Computed values

CGeNbTi [P-6m2] by LDA => energy of formation -0.75 eV per atom
AsBa2K2P [P-4m2] by PBEsol (remark: doubtful) => static permittivity 10.6
PbPo [F-43m] by PBEsol => energy of formation 0.03 eV per atom
Ge2In3Sb3Sn [R3] by PBEsol => bulk modulus 45 GPa
ErMnCo4 intermetallic [F-43m] by SevenNet-0 (machine-learned potential) => lowest optical phonon at the zone centre (negative if imaginary) 93.97 cm⁻¹
Sr2Cu intermetallic [Pnnm], using the Sr2Au cell parameters by HISS => density of states within about 0.2 eV of the Fermi level 0.624 states/eV per atom
Mg2HgZn5Se8 [P3m1] by HSE06 => lowest optical phonon at the zone centre (negative if imaginary) 18.74 cm⁻¹
Ga2Sb [P63/mmc] by r2SCAN => lowest optical phonon at the zone centre (negative if imaginary) -52.51 cm⁻¹
O6PbSb2 [C2/m], using the PbV2O6 cell parameters by HSEsol (remark: without LO-TO splitting) => top optical phonon 874 cm⁻¹
AsCuGeTe [R3m] by r2SCAN+rVV10 => volume 24.2 Å³ per atom
BaCdHP [P63mc] by PBEsol (remark: without LO-TO splitting) => top optical phonon 1225 cm⁻¹
CF5NS2 [P-1] by PBE0 => calculated smallest direct gap 5.320 eV